## monoclinic Al3SbS4Se2 [#8]
PBEsol results
minimum optical phonon frequency ω_min at the Γ point (imaginary modes negative): 34.46 1/cm
average high-frequency dielectric constant: 6.075
directionally averaged long-wavelength refractive index: 2.465

## wurtzite cadmium(II) selenide, (10-10)-plane biaxial strain: +2%
PBEsol+D3 results
minimum optical phonon frequency ω_min at the Γ point (imaginary modes negative): 30.85 1/cm

## trigonal ZrTi2S3Se3 [#156]
r²SCAN+D3(BJ) results
minimum optical phonon frequency ω_min at the Γ point (imaginary modes negative): 25.10 1/cm

## trigonal Ga5Al3N7P [#156]
MACE-MPA-0 (machine-learned potential) results
minimum optical phonon frequency ω_min at the Γ point (imaginary modes negative): 50.65 1/cm

## cubic Sc4N3 [#221]
PBEsol results
minimum optical phonon frequency ω_min at the Γ point (imaginary modes negative): 239.7 1/cm
electron-phonon mass enhancement parameter λ: 0.247
electronic mean free path at room temperature: 5.871 nm

## rock salt burnt lime [#225], -1.6% axial strain in the [110] direction
LDA results
minimum optical phonon frequency ω_min at the Γ point (imaginary modes negative): 280.9 1/cm
average high-frequency dielectric constant: 3.887
directionally averaged long-wavelength refractive index: 1.972
lab value: unstrained CaO (Fm-3m): electronic permittivity = 3.28 (square of refractive index); unstrained CaO (cubic, Fm-3m): refractive index = 1.837 (293 K)

## Pb2ZnSe3 [Cc], on the lattice of Cd2ZnSe3
HSE06 results
minimum optical phonon frequency ω_min at the Γ point (imaginary modes negative): 27.07 1/cm

## tetragonal MgAlGaSnAs4 [#82], P = 3 GPa
HSE06 results
minimum optical phonon frequency ω_min at the Γ point (imaginary modes negative): 70.58 1/cm